Computed values

Calculations on CdHgZnS3 (P3m1) with Stillinger-Weber (force field) yield an average volume per atom of 23.1 Å³/atom.

With GFN1-xTB (tight binding), we obtain for monoclinic In$_{2}$GaAlP$_{4}$ (Cm) an average volume per atom of 23.9 Å³/atom.

With SevenNet-0 (machine-learned potential), we obtain for tetragonal Be$_{8}$Cu$_{2}$MgCd (P$\bar{4}$m2) ((1+1) SL) an average volume per atom of 10.3 Å³/atom.

With BLYP, we obtain for orthorhombic InGaPAs (Pmm2) ((1+1) SL) an average volume per atom of 26.6 Å³/atom.

Calculations on orthorhombic SiGeO$_{4}$ (Pmma) ((2+2) SL) with PBEsol yield an average volume per atom of 18.9 Å³/atom.

With GFN1-xTB (tight binding), we obtain for trigonal Ga$_{2}$AlAs$_{3}$ (P3m1) an average volume per atom of 23.2 Å³/atom.

Calculations on Sc2Ta2AuAg (Cm) with SevenNet-0 (machine-learned potential) yield an average volume per atom of 19.7 Å³/atom.

With PBEsol, we obtain for AlInGa2As4 (P-4m2) (2 + 2 superlattice) an average volume per atom of 24.1 Å³/atom.